DFT results

Y4PdGa12 (space group Im-3m) by r2SCAN+D3(BJ)-ATM (remark: doubtful) -> density of electronic states g(E) within roughly 0.4 eV on either side of the Fermi level 0.230 states/eV per atom
SbAs3Te6 (space group P21/m), P_As center (site 1 of 3), 1 in 12 by r2SCAN+D3(BJ) -> substitution energy 0.4 eV
Ag4C4N4TeS3 (space group Pm) by GGA-PBEsol -> electron effective mass 0.61 m₀
Nb6C5N (space group P-31m) by optB88-vdW -> density of electronic states g(E) within roughly 0.4 eV on either side of the Fermi level 0.438 states/eV per atom
Y3GeC (space group Pm-3m) by r²SCAN -> lattice parameter a 4.809 Å, crystal density 5.246 g/cc, mean NN distance 2.604 Å, average distance from Ge to its 12 nearest neighbors 3.401 Å
AgCdHgAlTe4 (space group I-4) by r²SCAN -> polycrystalline shear wave velocity 1.608 km/s, ΘD (elastic) 167.6 K
NiTeO4 (space group P-1) by HLE17 -> max. atomic spin moment ms 1.608 Bohr magnetons
Ba4Na4Se3SF4 (space group I4mm) by PET-MAD-S 1.6 (machine-learned potential) -> Voigt–Reuss–Hill shear modulus 21.90 GPa, VRH-averaged elastic modulus E 55.39 GPa, Γ-point frequency of the computational cell's topmost phonon branch 306.9 cm⁻¹, BaNaSeF–BaNaSF mixing energy (P4/nmm endmembers as reference) 2.076 meV atom⁻¹, polycrystalline Poisson's ratio ν (Hill average) 0.265, polycrystalline longitudinal elastic wave velocity vl 4.000 km/s